Computed values

TaPbS2 in P63/mmc was studied in PET-OMAD-S (machine-learned potential), where its mean atomic volume equals 21.3 A^3/atom.